Task: estimate the DFT-LDA result for Nb2CO (P-62m).
Answer: density of states N(E) averaged over approximately EF ± 0.4 eV 0.222 states/eV per atom

Q: What does LAK give for Au substituting for Pt in RuPtAl2 (Fm-3m) (1 in 8)?
A: The density of states N(E) averaged over approximately EF ± 0.4 eV is 0.369 states/eV per atom.

Task: estimate the r2SCAN meta-GGA result for a neutral germanium vacancy (next to 1 C) in hexagonal Ge3C (P6_3mc) (32-atom supercell) (remark: doubtful).
Answer: density of states N(E) averaged over approximately EF ± 0.4 eV 0.180 states/eV per atom

Q: What does PBE+D3(BJ) give for substitutional arsenic on the sulfur site in trigonal PtSTe (P3m1) (sublattice concentration 1/9)?
A: The density of states N(E) averaged over approximately EF ± 0.4 eV is 0.270 states/eV per atom.

Task: estimate the LAK result for rhombohedral rhodium lead selenide Rh3Pb2Se2 (R-3m).
Answer: density of states N(E) averaged over approximately EF ± 0.4 eV 0.435 states/eV per atom

Task: estimate the PBEsol+SOC result for the (11-20) face of alpha-zirconium (P6_3/mmc) (4.8 Å thick film).
Answer: density of states N(E) averaged over approximately EF ± 0.4 eV 1.652 states/eV per atom

Q: What does PW91 give for a neutral Te vacancy in InGaTe2 (R-3m) (28-atom cell) (remark: doubtful)?
A: The density of states N(E) averaged over approximately EF ± 0.4 eV is 0.413 states/eV per atom.

Task: estimate the DFT-LDA result for Br substituting for S (next to 2 Mo and 1 W) in NbW2MoS8 (Pmm2) (1 in 32).
Answer: density of states N(E) averaged over approximately EF ± 0.4 eV 0.202 states/eV per atom

Q: What does DFT-LDA give for neutral hydrogen at an interstitial site in trigonal Ge5C (P3m1) (24-atom supercell)?
A: The density of states N(E) averaged over approximately EF ± 0.4 eV is 0.160 states/eV per atom.

Task: estimate the DFT-LDA result for substitutional indium on the germanium site (next to 4 Ge) in trigonal tin germanide SnGe2 (P3m1) (sublattice concentration 1/16).
Answer: density of states N(E) averaged over approximately EF ± 0.4 eV 0.138 states/eV per atom

Q: What does DFT (PBEsol) give for ThCr2Si2-type BaZn2As2?
A: The density of states N(E) averaged over approximately EF ± 0.4 eV is 0.078 states/eV per atom.

Q: What does DFT-LDA give for substitutional cadmium on the gallium site in cubic Li2AuGa intermetallic (F-43m) (sublattice concentration 1/8)?
A: The density of states N(E) averaged over approximately EF ± 0.4 eV is 0.297 states/eV per atom.